Calculated properties

Formula, Space group, Theory, Elastic constant C44 [GPa], Poisson's ratio (Hill average), Longitudinal speed of sound in a polycrystal [km/s], Transverse speed of sound in a polycrystal [km/s], Elastic Debye temperature [K]
TaHf2AlB8, P6/mmm, PET-OMAD-S (machine-learned potential), 51.00, 0.274, 6.315, 3.526, 557.2